Simulation summary

m-HfO₂(001), bare and reconstructed, then with O replaced by 2 F at 2.8 per nm², recoil ejection of HfF3 from the surface, outward-normal kick to the whole HfF₃ group incl. shared ligands, 4 Hf-O and 3 F-Hf bonds to the surface, Hf 1.60 Å below the highest atom, 1.06 nm² cell, 0 K, one trajectory, 30.52 eV recoil / r2SCAN molecular dynamics / upward displacement of the HfF₃ after 10.26 fs 0.50 Å / upward displacement of the HfF₃ after 21.46 fs 1.02 Å / upward displacement of the HfF₃ after 33.05 fs 1.51 Å / upward displacement of the HfF₃ after 47.65 fs 2.07 Å / upward displacement of the HfF₃ after 61.62 fs 2.58 Å / upward displacement of the HfF₃ after 76.5 fs 3.07 Å